- reactant complex of the gas-phase abstraction Rh(EtCp)(cod) + H → Rh(cyclo[CH2CH2CHCHCH2CHCHCH])(EtCp) + H2, doublet; cod: 1,5-cyclooctadiene: r2SCAN-D4//ωB97X-D3(BJ) (remark: not checked against measurements) enthalpy relative to the separated reactants at 298 K -1.3 kJ mol⁻¹
- gaseous Ti(C5Me5)(OMe)2, name: dimethoxo(pentamethylcyclopentadienyl)titanium: binary-encounter-Bethe (BEB) theory on Hartree-Fock orbitals with an ωB97M-V threshold (remark: not checked against measurements) total electron impact ionisation cross-section at 8 eV 0.158 Å², total electron impact ionisation cross-section at 10 eV 0.960 Å², total electron impact ionisation cross-section at 12 eV 2.02 Å², total electron impact ionisation cross-section at 15 eV 4.60 Å²
- CF₂/monoclinic ZrO₂(001) adsorption system, bare surface, coverage 0.93 × 10¹⁴ cm⁻², molecular state: r2SCAN+rVV10 (remark: the surface is metastable, as it has a lower form; at best metastable, as a reacted form is lower in r2SCAN+rVV10; a bond of the surface opens) Q_Bader(adsorbate), net -0.12 e, vacuum level shift ΔE_vac due to adsorption 0.52 eV
- product complex of the gas-phase ligand exchange Pt(CH3)2(cod) + BCl3 → Pt(CH3)(cod)Cl + BCl2CH3, singlet; cod: 1,5-cyclooctadiene: ωB97X-D3(BJ) relative entropy at 298 K and 1 bar (vs. separated reactants) -150.7 J/(mol K), Hirshfeld fragment charge (first reactant) 0.29 e
- c-BAs, Er incorporated on the B sublattice: DFT (r2SCAN) non-4f unpaired-electron count for net charge +2 0.0, non-4f unpaired-electron count for net charge +1 1, non-4f unpaired-electron count for net charge 0 0.0
- amorphous oxide of Ga and Zn in the atomic ratio 5:1, O atom (bonded to 3 Ga; 3.30 Å from the defect) at an O vacancy (charge +2; the missing O was bonded to 3 Ga; nearest metals Ga at 1.8 Å, Ga at 2.0 Å, Ga at 2.4 Å, Ga at 3.2 Å and Ga at 3.2 Å): DFT (r2SCAN) (remark: such values missed their lab check; a learned potential made the glass) ¹⁷O C_Q 5.68 MHz, asymmetry parameter of the nuclear quadrupole interaction 0.12
- reaction Ir(EtCp)* + O* → Ir(cyclo[C(CH2CH2)CHCHCHCH])* + OH* on Ir(100): rev-vdW-DF2 (remark: this method puts whole depositions too far uphill; an adsorbate's ring lies on the surface, and has nearly left its metal) reaction energy at infinite separation of the adsorbed species -0.53 eV
- gas-phase dissociation Co(CO)(NO)(PMe3) → Co(CO)(NO) + PMe3: PBE0-D3(BJ)//ωB97X-D3(BJ) (remark: not checked against measurements) bond dissociation energy D_0 1.67 eV
- a-Si₂N₂O, reaction Si-O + H2S → Si-SH + H-O of one molecule with one Si-O bond, single site chosen for a low-energy TS and product: bond length 1.63 Å, Si under attack bound to 3 O and 1 N, departing O bound to 2 Si with a bond angle of 120°: PBE0-D3(BJ) on r2SCAN+rVV10 geometries (remark: a learned potential made the glass; the attacked bond doesn't fully break) computed Γ-point band gap of the cell at the transition state 5.97 eV, computed HOMO–LUMO gap of the product cell at Γ 5.89 eV
- reaction HI* → H* + I* on Al-terminated Al₃Ti(110) precovered with 6.4 I per nm², lateral cell area: 1.4 nm²: harmonic transition-state theory on optB88-vdW//rev-vdW-DF2 (remark: the same calculation in rev-vdW-DF2 missed its lab check on clean surfaces' barriers; the layer has a lower arrangement that the search missed; may be too fast, as any rise to the separated fragments isn't counted) log10(k_f/s⁻¹) at 200 °C 4.8, log10(k_f/s⁻¹) at 300 °C 6.1, log10(k_f/s⁻¹) at 400 °C 7.0, common logarithm of the reaction probability per surface collision from the gas phase at 300 °C, layer blocking not included -5.9
- reaction W(C6H6)2(g) + 15 O3(g) → W(s) + C6H6(g) + 6 CO2(g) + 15 O2(g) + 3 H2O(g): rev-vdW-DF2 (remark: this method missed its lab check, putting depositions too far uphill) ΔE_elec of reaction -53.02 eV, reaction free energy at 200 °C with each gas at 1 bar -59.03 eV, reaction free energy at 300 °C with each gas at 1 bar -60.35 eV, reaction free energy at 400 °C with each gas at 1 bar -61.63 eV
- Cl/Si(100)-(2×1) with Cl-Si-Si-Cl dimers, etch step (*Si)2(*SiCl)SiCl + Cl2(g) → (*Si)2SiCl2 + *SiCl2 (Cl2 breaking the Si-Si dimer bond; biaxially strained by -2%), 1.14 nm² slab model: HSE06-D3(BJ)//r2SCAN+rVV10 (remark: not checked against measurements) E_ads of the reactant (negative if bound) -0.20 eV, ΔE_rxn from isolated reactants to product -1.20 eV
- GaAs, complex formed by Zn incorporated on the Ga sublattice and the As vacancy, spin state with total moment 1 μB for defect charge +1 and 0 μB for defect charge 0, metastable form of the defect at charge 0: r2SCAN + one-dimensional multiphonon theory with HSE06 coupling (remark: one charge is never the lowest (negative U); one vibration describes it poorly; one charge would lose its carrier to a band; from an extrapolated curve; such values missed their lab check badly, and real capture can be far faster) direct NMP hole capture cross section, 300 K, charge state 0 5.8e-19 cm²
- In₃AlAs₄ in P4̄3m, Nb incorporated on the Al sublattice, atomically ordered alloy, each species in equilibrium with its pure elemental phase: hybrid DFT (HSE06) (remark: a hybrid suits this metal reservoir poorly; not checked against measurements) ΔH_f (E_F = E_VBM + E_g/2) 1.78 eV, ground-state defect charge for E_F − E_V = E_g/2 0.00 e, formation energy in the +2 charge state with the Fermi level at the valence band maximum 1.09 eV, formation energy in the +1 charge state with the Fermi level at the valence band maximum 1.28 eV, formation energy in the 0 charge state with the Fermi level at the valence band maximum 1.78 eV
- Ru(0001) with one hcp-bound O atom per four top-layer Ru atoms (2×2 periodicity), surface Ru atom (bonded to O and 9 Ru, and to Si of the adsorbate; 1.1 Å below the adsorbate-free surface's top heavy atom) beside the adsorbed product of the step Si2Cl6 → SiCl3* + SiCl3* (SiCl3 = trichlorosilyl), areal coverage of 0.99 per square nanometer: r2SCAN+rVV10 (remark: the product may have lower forms) bond distance R(Ru–O) 2.06 angstrom, minimum Ru–Ru bond length 2.61 angstrom, d_max(Ru–Ru) 2.85 angstrom, length of the Ru-Si bond to the adsorbed species 2.29 angstrom
- monoclinic HfO₂, complex formed by Ca incorporated on the Hf sublattice and Cu in an interstitial position, charge +2, spin 1/2, about C1 symmetry, nucleus: O with 3 Hf at 2.12 to 2.16 Å and 1 O at 2.30 Å, 2.3 Å from the atom with the most spin: hybrid DFT (HSE06) p-orbital spin population in the atom's PAW sphere 0.364 electrons
- Ga₇AlAs₈ in F4̄3m, Hf incorporated on the Al sublattice, atomically ordered alloy: DD-RSH-CAM distance between Hf and its nearest neighbor As in the +1 charge state 2.57 angstrom, displacement of Hf from the lattice site in charge state +1 0.08 angstrom, distance between Hf and its nearest neighbor As in the 0 charge state 2.58 angstrom, displacement of Hf from the lattice site in charge state 0 0.05 angstrom
- oxygen interstitial close to the amorphous SiO₂/amorphous InGaZnO₄ interface, defect 4.7 Å deep in amorphous InGaZnO₄ from interface 1, attached to 1 In, 1 O and 1 Zn when its charge is +2, to 1 Ga, 1 In and 1 Zn when it is -2: HISS (remark: one site in one model; shallow levels aren't counted) stable charge state at the VBM of amorphous InGaZnO₄ 2 e, q(E_F = E_CBM), a-InGaZnO₄ -2 e
- α-Ga2O3 (R-3c) with Ce on 6.25% of the Ga sites (2.6×10²¹ cm⁻³), periodic array of neutral dopants, at the undoped r2SCAN lattice, no spin-orbit coupling: DFT (r2SCAN) (remark: the same calculation in HSE06 missed its lab check; dopant states pin the Fermi level, so the carrier count is an estimate) optical effective mass for E ∥ c (pure host, rigid bands, equal electron count) 0.323 m_0, basal-plane (⊥ c) electron conductivity mass of the pristine host under equivalent rigid-band n-type doping 0.312 m_0
- short-circuited MoN/wz-Al₀.₈₆B₀.₁₄N/MoN heterostructure (N-terminated electrodes, all layers (0001)-oriented), monodomain layer 8 cation planes thick, lower-fraction cation ordered into zigzag chains, abrupt junctions, MoN (NiAs prototype) strained to be commensurate with the layer: PBEsol on r2SCAN+rVV10 geometries (remark: the same calculation in HSE06 missed its lab check; the electrode is strained by up to 6.4%; an electrode reconstructed; sensitive to spin) Schottky barrier for electrons Φ_Bn (P away from the contact) 3.80 eV, electron barrier Φ_e at the interface with positive bound polarization charge 2.44 eV, p-type Schottky barrier with polarisation pointing away from the interface 0.49 eV, hole injection barrier at the electrode to which the polarization points 1.85 eV
- a free-standing (-111) film of 6 cation layers cut from monoclinic (P21/c) ZrO2, with 2 H2O taken up on each face, doped with 2 Al for Zr and 1 O vacancy per 44 Å² cell, dopants in the outermost cation layer: PBEsol on r2SCAN+rVV10 geometries (remark: not checked against measurements; includes a lasting rearrangement of the host) Al solution energy referenced to α-Al2O3 and m-ZrO₂ 0.444 eV per Al
- the reaction SiBrI3* → SiI3* + Br* on Si-terminated Mo5Si3(110): optB88-vdW//rev-vdW-DF2 (remark: not checked against measurements) reaction energy at infinite separation of the adsorbed species -0.42 eV
- Zn4SeS3 in P-43m, Sn on Se's site, an ordered alloy: hybrid DFT (HSE06) distance between Sn and its nearest neighbor S in the +4 charge state 2.54 angstrom, displacement of Sn from the lattice site in charge state +4 1.71 angstrom, distance between Sn and its nearest neighbor Zn in the +1 charge state 2.71 angstrom, displacement of Sn from the lattice site in charge state +1 0.00 angstrom, distance between Sn and its nearest neighbor Zn in the 0 charge state 2.56 angstrom, displacement of Sn from the lattice site in charge state 0 0.02 angstrom
- RhF₆* on Si-terminated RhSi(011) (MnP prototype, b < a < c) at a preadsorbed Cl coverage of 7.6 nm⁻², lateral cell area: 1.58 nm²: rev-vdW-DF2 (remark: the layer rearranges into a higher form than its reference, and a lower one may exist; an adsorbed state may be short-lived; it may split as it lands) minimum adsorbate–surface F–Si distance 1.66 angstrom, minimum adsorbate–surface F–Rh distance 2.23 angstrom, d_max(Rh-F) within the adsorbate 2.24 angstrom
- elementary step SiH₄* → SiH₃* + H* on the Co/Si-terminated CoSi(100) surface precovered by 3.2 Me-amd nm⁻², 1.56 nm² cell, Me-amd: N,N'-dimethylacetamidinate: harmonic transition-state theory on RPBE//rev-vdW-DF2 (remark: the layer rearranges into a lower form than its reference; the layer has a lower arrangement that the search missed) log10(k_rev/s⁻¹) at 300 °C, per site at unit coverages 7.1
- GaP, H in an interstitial position, charge +1, C3v symmetry, local vibrational mode: the 4th highest of 4, mostly of atoms other than the defect's H, in a phonon gap: DFT (r2SCAN) kinetic energy distribution (KED) fraction for one phosphorus atom 1.42 Å from the defect's hydrogen 0.73, kinetic energy distribution (KED) fraction for one gallium atom in the vicinity of the defect 0.04, kinetic energy distribution (KED) fraction for one gallium atom 1.87 Å from the defect's hydrogen 0.03, mode kinetic energy fraction on the defect H 0.02
- amorphous In-Ga oxide (In:Ga = 1:5), Ga atom (bonded to 4 O; 2.90 Å from the defect) at interstitial H (charge -1; as a hydroxyl; nearest metals Ga at 2.5 Å, In at 2.7 Å, Ga at 2.7 Å, Ga at 2.9 Å and Ga at 2.9 Å): LAK on r2SCAN geometries (remark: such values missed their lab check; a learned potential made the glass; metals trap two of the electrons, and in HSE06 such forms are almost never as stable as charge +1) ⁷¹Ga quadrupole coupling constant (C_Q) 15.5 MHz
- gaseous NiCl2(OH2), name: aquadichloronickel: G0W0@ωB97X-D3(BJ)//ωB97X-D3(BJ) (remark: not checked against measurements) vertical ionization energy from occupied level 19 (counted from the HOMO, degenerate levels as one) 15.3 eV, vertical ionization energy from occupied level 20 (counted from the HOMO, degenerate levels as one) 15.3 eV, vertical ionization energy from occupied level 21 (counted from the HOMO, degenerate levels as one) 15.6 eV, vertical ionization energy from occupied level 22 (counted from the HOMO, degenerate levels as one) 17.5 eV, vertical ionization energy from occupied level 23 (counted from the HOMO, degenerate levels as one) 17.8 eV, vertical ionization energy from occupied level 24 (counted from the HOMO, degenerate levels as one) 21.2 eV
- lone cesium adatom on suspended monolayer 1H-WS₂ with one W vacancy and its entire first S coordination shell of six atoms also vacant, activated state for permeation through the membrane: r2SCAN+rVV10 atom-to-midplane distance of the sheet 0.76 angstrom, q_Bader(Cs) 0.60 e, Cs magnetic moment (Hirshfeld) 0.07 μ_B, total magnetisation 1 μ_B, nearest-neighbor Cs–W distance 3.29 angstrom, nearest-neighbor Cs–S distance 3.44 angstrom
- (100) LiF surface, ligand transfer F* + SiH2Cl2 → Cl* + SiH2FCl, which hands Cl to a top Li atom (originally bonded to 5 F), A = 1.18 nm² per surface cell: RPBE//r2SCAN+rVV10 (remark: not checked against measurements) reactant adsorption energy before reaction (negative means binding) 0.20 eV, energy change of reaction, separated reactants to products after desorption 0.07 eV, reaction energy before product desorption, relative to the separated reactants 0.24 eV, desorption energy of the gaseous reaction product -0.16 eV
- rutile (TiO₂), Cu incorporated on the Ti sublattice, spin magnetic moments of 3 and 2 μB in charge states 0 and -1, respectively: HISS (remark: the same atoms are lower as another defect; a real capture probably passes through an excited state; depends on the cell's size; from an extrapolated curve; such barriers missed their lab check, and real ones can be far lower) E_b,n (classical, CC diagram, q = 0 before capture) 1.68 eV, electron capture barrier from Marcus theory (initial charge state 0) 0.66 eV
- gas-phase dissociation Zn(dmp)2 → Zn(dmp) + dmp, dmp: 3-dimethylaminopropyl: ωB97M-V//ωB97X-D3(BJ) (remark: not checked against measurements) bond dissociation energy D_0 3.39 eV